{"formula": "equilibrium [TiO(OH)3]⁻(aq) + H2O ⇌ [TiO(OH)4]²⁻(aq) + H⁺(aq)", "xc": "PBE0-D3(BJ)/SMD//B3LYP-D4 with 12 explicit outer waters", "remark": "the same calculation in ωB97M-V/SMD missed its lab check; the method's mean absolute error on like measurements is 2.2 log units", "pKa (25 °C)": 10.7}
{"formula": "acid dissociation C7H4NO4⁻ ⇌ C7H3NO4²⁻ + H⁺ in aqueous solution", "case": "ligand, in any protonation state: dipicolinate", "xc": "ωB97M-V/SMD//B3LYP-D4 with 12 explicit outer waters", "remark": "the method's mean absolute error on like measurements is 1.1 log units; a structure keeps a stray imaginary mode", "pKa (25 °C)": 5.4, "standard free energy of reaction (ΔG°_r, 25 °C) [kJ mol⁻¹]": 30.8}